| Crystal | Space group | Case | Method | Remark | Result |
|---|---|---|---|---|---|
| Mg₂Pt₄Si(0 0 1) slab | P4/mmm, tetragonal | - | r2SCAN | - | work function 5.19 eV |
| Ba₄Nb₂O₉ | P6₃/m, hexagonal | - | r2SCAN | - | formation energy -3.15 eV per atom |
| ScO₂ | C2/m, monoclinic | - | r2SCAN | - | formation energy -3.14 eV per atom |
| Nb4W4CuHg | C2/m | - | r2SCAN | - | density 13.48 g/cm³; cohesive energy 6.17 eV/atom; states at Fermi level 0.507 per eV per atom |
| Y8C3N | R-3m | - | r2SCAN+rVV10 | - | largest atomic moment 0.04 μB; magnetisation 0.06 T; size of the spin polarisation at Fermi level 4 % |
| RaHgTe₂(1 1 2) slab | I4/mcm, tetragonal | - | r2SCAN+rVV10 | - | ionization potential 5.03 eV |
| Na₃Y₄AgSe₆S₂ | P2/m, monoclinic | - | HSE06 | - | calculated band gap 2.45 eV |
| La₄CrTiRu₂O₁₂ | P2₁/c, monoclinic | - | r2SCAN | - | density 7.09 g/cm³; cohesive energy 6.44 eV/atom |
| ScTi2N3 | C2/m | (10-1) surface | r2SCAN | - | surface energy 1.47 J/m² |
| Zr4C3Bi2 | P-3m1 | - | r2SCAN+rVV10 | - | density 8.23 g/cm³; energy above competing phases -2 meV/atom; cohesive energy 6.64 eV/atom; states at Fermi level 0.18 per eV per atom |
| monoclinic GaAlO₃ | C2/m, monoclinic | aluminum-site vanadium | the study of a defect (r2SCAN, against HSE06's band edges) | - | defect's formation energy in mid-gap, under the growth that favours it 0.28 eV |
| W₁₂FeAl | Cmmm, orthorhombic | - | r2SCAN | - | shear modulus 132 GPa; Young's modulus 343 GPa |
| Hg2CdZnS4 | Cm | - | r2SCAN | - | shear modulus 19 GPa; Young's modulus 51 GPa |
| BeGeP2 | Pna21 | (110) surface | r2SCAN | may be polar | surface energy 1.04 J/m² |
| Cs2ZnSe2 | I4/mmm | - | r2SCAN+rVV10 | - | net magnetic moment 0.00 μB per atom |
| V₂O₄(SeO₃) | P2₁2₁2₁, orthorhombic | - | r2SCAN | - | net magnetic moment 0.00 μB per atom |
| Lu₁₅In₄HfN₂₀ | R3m, rhombohedral | compare: mixture | RPBE against the same mixture relaxed again | - | energy in RPBE above the mixture of its competing phases 57 meV per atom |
| (CO₂)(TeF₆) | P2/m, monoclinic | (0 2 1) facet | r2SCAN+rVV10 | - | surface energy 0.12 J/m² |
| Tm₆AgTe₂ | P6̄2m, hexagonal | - | r2SCAN | - | volume 26.1 Å³ per atom |
| Ta₅C₄Sb₂ | R3̄m, rhombohedral | - | r2SCAN | - | density 11.99 g/cm³; energy above competing phases 76 meV/atom; cohesive energy 7.36 eV/atom; states at Fermi level 0.21 per eV per atom |
| Mg3V2O5 | C2/m | - | r2SCANh | - | largest atomic moment 2.17 μB; magnetisation 0.00 T; lead of parallel spins over the best other order -224 meV per magnetic atom |
| LiY₂I₃ | I4/mmm, tetragonal | face: (0 0 1) | r2SCAN+rVV10, with faces that a learned potential relaxed and DFT didn't | - | formation energy of a 5 nm particle, from slabs that a learned potential relaxed and DFT didn't -1.044 eV per atom |
| LaAu2Cd8In | I41/amd | - | r2SCAN | - | density 9.79 g/cm³; energy above competing phases 23 meV/atom; cohesive energy 2.09 eV/atom; states at Fermi level 0.23 per eV per atom |
| BaZr₂As | Cmcm, orthorhombic | - | r2SCAN | - | bulk modulus 23 GPa |